Calculated properties

| compound | symmetry | method | result |
|---|---|---|---|
| CoRuZnSn | F-43m | r2SCAN | ε″ (interband, 3 eV) 7.9; ε″ (interband, 5 eV) 7.0 |
| MgNiSi | Pnma | r2SCAN | ε″ (interband, 0.5 eV) 39; ε″ (interband, 0.75 eV) 48; ε″ (interband, 1 eV) 47; ε″ (interband, 1.25 eV) 31; ε″ (interband, 1.5 eV) 25; ε″ (interband, 2 eV) 13 |
| YAgGe<sub>2</sub> | P2<sub>1</sub>/m | r2SCAN | ε″ (interband, 3 eV) 17; ε″ (interband, 5 eV) 8.3 |
| CrRh2O6 | P-31m | r2SCAN | ε″ (interband, 0.5 eV) 43; ε″ (interband, 0.75 eV) 24; ε″ (interband, 1 eV) 14; ε″ (interband, 1.25 eV) 7.1; ε″ (interband, 1.5 eV) 3.8; ε″ (interband, 2 eV) 5.1 |
| TiWP | P-62m | r2SCAN | ε″ (interband, 3 eV) 21; ε″ (interband, 5 eV) 9.0 |
| Rb3Na4Au4 | Immm | r2SCAN | ε″ (interband, 0.5 eV) 32; ε″ (interband, 0.75 eV) 21; ε″ (interband, 1 eV) 14; ε″ (interband, 1.25 eV) 11; ε″ (interband, 1.5 eV) 7.2; ε″ (interband, 2 eV) 4.2 |
| Mn<sub>4</sub>InC<sub>2</sub>As | P-6m2 | r2SCAN | ε″ (interband, 0.5 eV) 32; ε″ (interband, 0.75 eV) 40; ε″ (interband, 1 eV) 29; ε″ (interband, 1.25 eV) 38; ε″ (interband, 1.5 eV) 34; ε″ (interband, 2 eV) 30 |
| SrCaSbF<sub>2</sub> | I4mm | r2SCAN | ε″ (interband, 0.5 eV) 0.19; ε″ (interband, 0.75 eV) 0.06; ε″ (interband, 1 eV) 0.03; ε″ (interband, 1.25 eV) 0.02; ε″ (interband, 1.5 eV) 0.03; ε″ (interband, 2 eV) 0.04 |
| Sr<sub>6</sub>Au<sub>5</sub>Sb | Immm | r2SCAN | ε″ (interband, 3 eV) 5.8; ε″ (interband, 5 eV) 4.7 |
| Sc<sub>4</sub>IrCu<sub>3</sub> | P4/mmm | r2SCAN | ε″ (interband, 0.5 eV) 72; ε″ (interband, 0.75 eV) 29; ε″ (interband, 1 eV) 18; ε″ (interband, 1.25 eV) 9.1; ε″ (interband, 1.5 eV) 7.4; ε″ (interband, 2 eV) 8.8 |
| WFeRh2 | I4/mmm | r2SCAN | ε″ (interband, 3 eV) 28; ε″ (interband, 5 eV) 9.9 |
| Ni<sub>3</sub>Cu | I4/mmm | r2SCAN | ε″ (interband, 0.5 eV) 103; ε″ (interband, 0.75 eV) 52; ε″ (interband, 1 eV) 34; ε″ (interband, 1.25 eV) 29; ε″ (interband, 1.5 eV) 24; ε″ (interband, 2 eV) 17 |
| CaYAuSe<sub>3</sub> | P2<sub>1</sub>/m | r2SCAN | ε″ (interband, 3 eV) 7.1; ε″ (interband, 5 eV) 7.3 |
| AgPd<sub>2</sub>AuO<sub>4</sub> | P2/m | r2SCAN | ε″ (interband, 0.5 eV) 3.2; ε″ (interband, 0.75 eV) 12; ε″ (interband, 1 eV) 8.7; ε″ (interband, 1.25 eV) 7.9; ε″ (interband, 1.5 eV) 12; ε″ (interband, 2 eV) 14 |
| RhB | Pnma | r2SCAN | ε″ (interband, 3 eV) 21; ε″ (interband, 5 eV) 10 |
| Ce2MnN3 | Immm | r2SCAN | ε″ (interband, 0.5 eV) 22; ε″ (interband, 0.75 eV) 13; ε″ (interband, 1 eV) 11; ε″ (interband, 1.25 eV) 8.3; ε″ (interband, 1.5 eV) 6.3; ε″ (interband, 2 eV) 11 |
| Ag<sub>5</sub>Se<sub>2</sub>F | Cm | r2SCAN | ε″ (interband, 0.5 eV) 5.2; ε″ (interband, 0.75 eV) 5.6; ε″ (interband, 1 eV) 11; ε″ (interband, 1.25 eV) 9.9; ε″ (interband, 1.5 eV) 8.4; ε″ (interband, 2 eV) 8.7 |
| Y<sub>2</sub>Rh<sub>3</sub>Ga | R-3m | r2SCAN | ε″ (interband, 0.5 eV) 42; ε″ (interband, 0.75 eV) 28; ε″ (interband, 1 eV) 31; ε″ (interband, 1.25 eV) 38; ε″ (interband, 1.5 eV) 35; ε″ (interband, 2 eV) 24 |
| VCuZn<sub>2</sub> | P4/mmm | r2SCAN | ε″ (interband, 3 eV) 17; ε″ (interband, 5 eV) 7.6 |
| Zr<sub>4</sub>SiTe<sub>2</sub> | I4/mcm | r2SCAN | ε″ (interband, 0.5 eV) 32; ε″ (interband, 0.75 eV) 32; ε″ (interband, 1 eV) 22; ε″ (interband, 1.25 eV) 24; ε″ (interband, 1.5 eV) 23; ε″ (interband, 2 eV) 17 |
| MnFe2Ru | I4/mmm | r2SCAN | ε″ (interband, 0.5 eV) 58; ε″ (interband, 0.75 eV) 58; ε″ (interband, 1 eV) 37; ε″ (interband, 1.25 eV) 26; ε″ (interband, 1.5 eV) 25; ε″ (interband, 2 eV) 35 |
| Ca<sub>2</sub>Au<sub>2</sub>Sn<sub>3</sub> | C2/m | r2SCAN | ε″ (interband, 3 eV) 11; ε″ (interband, 5 eV) 5.3 |
| K<sub>2</sub>Tl(CO<sub>3</sub>)<sub>2</sub> | C2/m | r2SCAN | ε″ (interband, 3 eV) 1.3; ε″ (interband, 5 eV) 0.22 |
| FeCo | Fd-3m | r2SCAN | ε″ (interband, 0.5 eV) 37; ε″ (interband, 0.75 eV) 16; ε″ (interband, 1 eV) 16; ε″ (interband, 1.25 eV) 19; ε″ (interband, 1.5 eV) 19; ε″ (interband, 2 eV) 19 |